Calculated properties

Task: estimate the r²SCAN+rVV10 result for monoclinic PdSO₃ (palladium sulfite) (P2₁/m) (calculated at 300 K).
Answer: lattice contribution to the thermal conductivity 9.3 W/(m K), κL (isotopically pure) 9.4 W/(m K), κL at 100 nm grain size 6.7 W/(m K), thermal diffusivity of the lattice 4.6 mm²/s and heat-capacity-weighted anharmonic phonon linewidth as a percentage of frequency 1.6

Q: What does DFT (r2SCAN) give for α-copper(II) pyroarsenate (calculated at 300 K)?
A: The lattice contribution to the thermal conductivity is 2.4 W/(m K), the κL (isotopically pure) is 2.4 W/(m K), the κL at 100 nm grain size is 2.0 W/(m K), the thermal diffusivity of the lattice is 0.99 mm²/s and the heat-capacity-weighted anharmonic phonon linewidth as a percentage of frequency is 4.0.

Task: estimate the DFT (r2SCAN) result for anhydrite (CaSO4) (Cmcm) (at 600 K).
Answer: lattice contribution to the thermal conductivity 3.0 W/(m K), κL at 100 nm grain size 2.7 W/(m K), thermal diffusivity of the lattice 1.1 mm²/s and heat-capacity-weighted anharmonic phonon linewidth as a percentage of frequency 3.3

Task: estimate the DFT (r2SCAN) result for rhombohedral Ba₃SrZn₂W₂O₁₂ (R3m) (calculated at 300 K).
Answer: lattice contribution to the thermal conductivity 1.9 W/(m K), κL (isotopically pure) 1.9 W/(m K), κL at 100 nm grain size 1.8 W/(m K), thermal diffusivity of the lattice 0.75 mm²/s and heat-capacity-weighted anharmonic phonon linewidth as a percentage of frequency 4.8